Computed values

Task: estimate the r2SCAN result for CuHg2F8 in C2/m.
Answer: magnetization M 0.00 Bohr magnetons per atom

Task: estimate the r2SCAN result for Sr5Pb4 in Pnma.
Answer: magnetization M 0.10 Bohr magnetons per atom

Q: What does r²SCAN+U give for BaFe2IrO6(O2) in C2/m?
A: The magnetization M is 0.00 Bohr magnetons per atom.

Q: What does r2SCAN give for Zr4Co2In4Ga in P2/m, no. 10?
A: The magnetization M is 0.00 Bohr magnetons per atom.

Task: estimate the r2SCAN result for CaMnN3 in Cmcm, no. 63.
Answer: magnetization M 0.00 Bohr magnetons per atom

Task: estimate the r2SCAN result for Hf3Mn2Cu in P4/mmm, no. 123.
Answer: magnetization M 0.75 Bohr magnetons per atom

Q: What does r²SCAN+U give for Mn2CrO4 in C2/c, no. 15?
A: The magnetization M is 0.00 Bohr magnetons per atom.
When Mn2CrO4 (spinel) is measured, the saturation moment per atom is 0.154 μB.

Q: What does r²SCAN+U give for Ti3NbO8 in Cmc21, no. 36?
A: The magnetization M is 0.00 Bohr magnetons per atom.